First-principles data

## La2Fe5Ni12 (R32)
r²SCAN results
atomic volume: 13.2 A^3/atom

## Fe3Nb2O12Ti2 (C2/m)
GGA-PBE results
magnetic moment: 0.00 μ_B/atom

## CaGe2Pd3 (P6/mmm)
r²SCAN results
formation energy: -0.66 eV per atom

## bromine pentafluoride (BrF5) (I4)
r²SCAN results
crystallographic density Dx: 3.21 g/cm^3
energy relative to the most stable decomposition products: 10 meV atom⁻¹
atomisation energy per atom: 1.94 eV per atom
experimental value: BrF5 (solid): density 3.09 g/cm³

## Fe2KSe4Ta (Cm)
r²SCAN+rVV10 results
site magnetic moment (max.): 2.90 μ_B
μ0M: 0.00 T
energetic preference for ferromagnetism over the lowest-lying alternative ordering: -19 meV per magnetic atom

## fersmite (calcium metaniobate)
HSE results
magnetic moment: 0.00 μ_B/atom

## BC2N (R3m)
r²SCANh results
computed Eg: 4.91 eV
experimental value: BC2N (phase not stated): band gap 2.0 eV

## As2ClKO3 (R3m)
r²SCAN+rVV10 results
magnetic moment: 0.00 μ_B/atom